Simulation summary

Si in Fd3̄m, gold impurity on a silicon site at a pure-edge Lomer dislocation, Burgers vector 1/2⟨110⟩, line along ⟨110⟩, glide plane (001), core structure: 5/7 ring, one defect per 15.4 Å of line by HSE06 on r2SCAN geometries (remark: the same calculation in r2SCAN missed its lab check; the crystal between the cell's cores is strongly sheared) → Eb to the dislocation (Eb > 0 attractive), EF − E_VBM = 0.23 eV 1.17 eV, Eb to the dislocation (Eb > 0 attractive), EF − E_VBM = 0.93 eV 1.41 eV
SiC in P6₃mc, P dopant on the Si sublattice at the C core of the 90° Shockley partial on the basal plane, 4H polytype, Burgers vector 1/3⟨1-100⟩, line along ⟨11-20⟩, glide plane (0001), core structure: glide set, with the double-period reconstruction, one defect per 12.3 Å of line by r2SCAN (remark: this method missed its lab check in Si) → Eb to the dislocation (Eb > 0 attractive), EF − E_VBM = 0.48 eV 0.34 eV, Eb to the dislocation (Eb > 0 attractive), EF − E_VBM = 2.4 eV 0.92 eV